| Formula | Case | Theory | Remark | Bader charge of the reacting Ru atom at the transition state [e] | Bader charge of the reacting Mo atom at the transition state [e] | Bader charge of the reacting O atom at the transition state [e] |
|---|---|---|---|---|---|---|
| clean Ru(0001) | reaction MoO2Cl2 → MoOCl2* + O* at a full inhibitor layer of butanethiol (bound by BuSH → C4H9S* + ½ H2; 5.7 per nm²), less one molecule per cell,, simulation cell cross-section 1.57 nm² | r2SCAN+rVV10 | the inhibitors move aside, over an unknown barrier | 0.24 | 1.81 | -1.02 |